Computed values

According to r²SCAN, cubic Mn$_4$Co$_8$Si$_3$B in Pm$\bar{3}$m, no. 221 has a magnetic moment per atom of 1.19 μB per atom.
According to r2SCAN+rVV10, Zn3Sn3P4 in P-421m has a magnetic moment per atom of 0.00 μB per atom.
According to r2SCAN+U+rVV10, orthorhombic CoMoF$_7$ in Cmmm, no. 65 has a magnetic moment per atom of 0.00 μB per atom.
According to r2SCAN+rVV10, monoclinic Re(NH$_3$)$_2$O(OH)$_2$·2H$_2$O in P2$_1$/c, no. 14 has a magnetic moment per atom of 0.00 μB per atom.
At the r²SCAN level, hexagonal Ca$_3$TiO$_5$ in P6$_3$/mmc, no. 194 shows a magnetic moment per atom of 0.00 μB per atom.
According to r²SCAN, tetragonal ScFe$_2$Ir$_4$Zn in P4/mmm, no. 123 has a magnetic moment per atom of 1.13 μB per atom.
At the r²SCAN level, rhombohedral Sr$_3$WP$_4$ in R3c, no. 161 shows a magnetic moment per atom of 0.00 μB per atom.
At the r²SCAN level, beta-VO(PO$_4$) in Pnma, no. 62 shows a magnetic moment per atom of 0.00 μB per atom.
According to SCAN, monoclinic Ti$_2$IrO$_6$ in P2$_1$/c, no. 14 has a magnetic moment per atom of 0.00 μB per atom.
According to r2SCAN+rVV10, CeFe3CoGe in P3m1, No. 156 has a magnetic moment per atom of 0.00 μB per atom.
According to r2SCAN+rVV10, orthorhombic ScMn$_3$P$_3$ in Cmc2$_1$, no. 36 has a magnetic moment per atom of 0.67 μB per atom.
At the r²SCAN level, trigonal AlCr$_2$TiN$_4$ in P3m1, no. 156 shows a magnetic moment per atom of 0.01 μB per atom.
At the r2SCAN+U level, monoclinic RuV$_2$O$_5$ in C2/c, no. 15 (remark: the magnetic order is undecided) shows a magnetic moment per atom of 0.25 μB per atom.
According to r2SCAN+rVV10, monoclinic MoS in Pm, no. 6 has a magnetic moment per atom of 0.00 μB per atom.
According to r²SCAN, Ru34AlO2 in R-3m has a magnetic moment per atom of 0.00 μB per atom.
At the r2SCAN+rVV10 level, trigonal PtAlCrSe$_4$ in P3m1, no. 156 (remark: the magnetic order is undecided) shows a magnetic moment per atom of 0.43 μB per atom.